r²SCAN run on SrLa2Co (R3m) finished: mean Bader basin volume (La) = 36.3 Å³, mean Bader basin volume (Co) = 26.6 Å³
r²SCAN run on La3ScMg (C2/m) finished: mean Bader basin volume (La) = 34.5 Å³, mean Bader basin volume (Sc) = 25.7 Å³, mean Bader basin volume (Mg) = 29.5 Å³
r²SCAN run on FeCr2S4 (C2/m) finished: mean Bader basin volume (Fe) = 10.5 Å³, mean Bader basin volume (Cr) = 9.5 Å³, mean Bader basin volume (S) = 22.1 Å³
r²SCAN run on Ce4TiO4Se4 (C2/m) finished: mean Bader basin volume (Ce) = 18.8 Å³, mean Bader basin volume (Ti) = 9.2 Å³, mean Bader basin volume (O) = 12.4 Å³, mean Bader basin volume (Se) = 35.2 Å³